[r2SCAN+rVV10] La2BaGeSe2(001) surface (Pmma): adsorption energy of H2O by the try's functional = -0.62 eV